First-principles data

| compound | case | functional | remark | energy relative to AbC AccA stacking [meV per unit cell] |
|---|---|---|---|---|
| bilayer of GaSe-type Ga2SeTe (Se-Ga-Ga-Te from the bottom) on SnSe2 in AbC CbbC stacking | stacking sequence read from the bottom up, capital letters denote anions, lattice-matched by strain | HSE06-D3(BJ) on r2SCAN+rVV10 geometries | not checked against measurements; sensitive to the layer spacing, which this method didn't relax | 123.61 |
| bilayer of GaSe-type GaInS2 (S-In-Ga-S from the bottom) on HfSe2 in AbC CbbC stacking | stacking sequence read from the bottom up, capital letters denote anions, lattice-matched by strain | HSE06-D3(BJ) on r2SCAN+rVV10 geometries | not checked against measurements; sensitive to the layer spacing, which this method didn't relax | 115.84 |